Calculated properties

Calculations on N 1s core electrons in titanium tungsten nitride Ti3WN4 (Pm-3m) (reference: TiN, in space group 225) with DFT (r2SCAN) yield a Fermi-level-referenced binding energy (BE) of 397.57 eV, a shift in binding energy of 0.40 eV, an initial-state component of the XPS chemical shift of 0.46 eV and a final-state part of the XPS binding energy shift of -0.06 eV.